Calculated properties

DFT (r2SCAN) predicts that orthorhombic W3Ti [Immm, #71] has a volume of 16 Å³ per atom.

DSH gives monoclinic CdAg2SiS3Se [Cm, #8] a calculated band gap of 2.1 eV.

DFT (r2SCAN) gives NiGaAl [F-43m] a volume of 15 Å³ per atom.

hybrid DFT (HSE06) gives trigonal ZrIn2F6 [P-3m1, #164] (-1.2% isotropic strain within the (0001) plane) a calculated smallest direct gap of 4.457 eV.

DFT (PBEsol) gives tetragonal RhMoTiTa [P4mm, #99] a formation energy of -0.4 eV per atom.

hybrid DFT (HSE06) gives hexagonal PbCdSSe [P-6m2, #187] (in the MgPbSSe lattice) a calculated smallest direct gap of 1.264 eV.

r²SCAN+D3(BJ) gives trigonal TiZrHfS6 [P312, #149] (in the HfZrTiSe6 lattice) a mean distance to the nearest neighbour of 2.499 Å and a mean distance from the S site to its 3 nearest neighbours of 2.542 Å.

DFT (LDA) predicts that zinc-blende SiGe [F-43m] (+1.5% biaxial strain in the (111) plane, other dimensions held) has an energy relative to the unstrained cell of 5.979 meV/atom and a mean in-plane stress, positive in tension of 2.909 GPa.

MS1 predicts that VRh3 [Pm-3m] (+1.2% uniaxial strain along [001]) has a density of states within about 0.2 eV of the Fermi level of 0.488 states/eV per atom, a mean Fermi velocity of 5.238 10⁵ m/s, an energy relative to the unstrained cell of 2.179 meV/atom and a uniaxial stress, positive in tension of 4.359 GPa.

GFN1-xTB (tight binding) gives ZrPt2Se6 [P-3m1] (at 8 GPa) a density of states within about 0.2 eV of the Fermi level of 0.741 states/eV per atom.

DFT (PBEsol) gives LuNi4In [F-43m] (remark: without LO-TO splitting) a highest zone-center phonon frequency of 322 cm⁻¹.

DFT (r2SCAN) gives tetragonal Cu2LuLaO2Se2 [P4mm, #99] (+2% biaxial strain in (100), no Poisson relaxation) a lowest optical phonon at the zone centre (negative if imaginary) of 34.01 cm⁻¹.

DFT (PBEsol) predicts that ScAlWO6 [P312] (remark: without LO-TO splitting) has a highest zone-center phonon frequency of 814 cm⁻¹.

DFT (LDA) predicts that rhombohedral ScCdAsSe [R3m, #160] (in the CdYAsSe lattice) has a calculated band gap of 1.2 eV.

DFT (r2SCAN) gives orthorhombic BiYOS2 [Ima2, #46] a density of 6.061 g/cm³, a mean distance to the nearest neighbour of 2.438 Å, a lattice constant a of 5.637 Å, a lattice constant b of 6.742 Å, a lattice constant c of 10.90 Å and a mean distance from Bi to its 2 nearest neighbours of 2.357 Å.

PET-OMAD-S (machine-learned potential) gives orthorhombic Au2Pt [Cmcm, #63] a formation energy of 0.1 eV per atom.

hybrid DFT (HSE06) predicts that tetragonal YMg2Si2 [P4/mmm, #123] (-0.8% isotropic strain within the (001) plane) has a calculated band gap of 0.0 eV.

hybrid DFT (HSE06) gives tetragonal Ga2In5As7 [I-4m2, #119] a formation energy of -0.4 eV per atom.

DFT (r2SCAN) gives tetragonal CuFeN [P4/nmm, #129] (P = 4 GPa) a volume of 10 Å³ per atom.

DFT (PBEsol) predicts that half-Heusler SnPdTi has a volume of 19 Å³ per atom.

PET-OMat-S (machine-learned potential) gives cubic ScLa3S [Pm-3m, #221] a shear modulus (Hill average) of 23.28 GPa, a Young's modulus (Hill average) of 59.37 GPa, an elastic constant C11 of 99.09 GPa, an elastic constant C12 of 16.51 GPa, an elastic constant C44 of 15.55 GPa and a Poisson's ratio (Hill average) of 0.275.

PET-OMAD-S (machine-learned potential) predicts that CaCu4As2 [R-3m] (+2.25% shear strain between [0001] and [1-100]) has a lowest optical phonon at the zone centre (negative if imaginary) of 61.79 cm⁻¹.

TASK predicts that Pb2Zn4S5Se [R3m] has a mean electron effective mass of 0.94 electron masses.

DFT (r2SCAN) gives Sn5GeSiC [Pm] a density of states within about 0.4 eV of the Fermi level of 0.236 states/eV per atom.